DFT results

[DFT (r2SCAN)] vacant O site with NH introduced, near the interface of amorphous SiO2 on amorphous InGaZnO4, 0.8 Å into the amorphous InGaZnO4 from interface 1 (remark: one site in one model; a lower structure may be missing; not checked against measurements): binding energy (positive if bound) relative to a free NH radical (Fermi level at mid-gap of amorphous InGaZnO4) = 3.40 eV, binding energy (positive if bound) relative to a free NH radical (Fermi level at the CBM of amorphous InGaZnO4) = 4.91 eV